Calculated properties

r2SCAN-L predicts that neutral Ag on the Pd site (AgPd) (site 4 of 4) in AgPd9Pt2 [P4/mmm] (simulation box of 24 atoms) has a density of states within about 0.4 eV of the Fermi energy of 1.438 states/eV per atom. OFR2 predicts that Ti8CO4 [P-4m2] has a density of states within about 0.4 eV of the Fermi energy of 0.655 states/eV per atom. SG4 gives Rh3Ge2 [P-3m1] (remark: doubtful) a density of states within about 0.4 eV of the Fermi energy of 0.320 states/eV per atom. BEEF-vdW gives a neutral Y monovacancy (VY) in Ga4ZnPt3Y2 [P-4m2] (simulation box of 30 atoms) a density of states within about 0.4 eV of the Fermi energy of 0.517 states/eV per atom. GGA-PBEsol predicts that Au substituting for Si (AuSi) in full-Heusler Co2MnSi (25% Au-doped) has a density of states within about 0.4 eV of the Fermi energy of 0.644 states/eV per atom, a spin polarisation in the vicinity of the Fermi level of 29.09 %, a total magnetization of the cell of 17.73 μ_B and a maximum atom-resolved spin moment of 3.012 μ_B. r²SCAN predicts that N substituting for O (NO) (site 1 of 3) in Ruddlesden-Popper Fe2Sr3O7 (1/28 substitution) has a density of states within about 0.4 eV of the Fermi energy of 0.179 states/eV per atom, a spin polarisation in the vicinity of the Fermi level of 14.23 %, a total magnetization of the cell of 30.36 μ_B and a maximum atom-resolved spin moment of 3.300 μ_B. PBEsol+SOC gives gadolinium trihydride (GdH3) [P-3c1] a density of states within about 0.4 eV of the Fermi energy of 0.030 states/eV per atom, a maximum atom-resolved spin moment of 6.761 μ_B and a maximum absolute local orbital moment of 0.013 μ_B. r²SCAN gives a neutral Cu monovacancy (VCu) (site 1 of 2) in Cu4Ag3 [R3] (simulation box of 28 atoms) a density of states within about 0.4 eV of the Fermi energy of 0.278 states/eV per atom.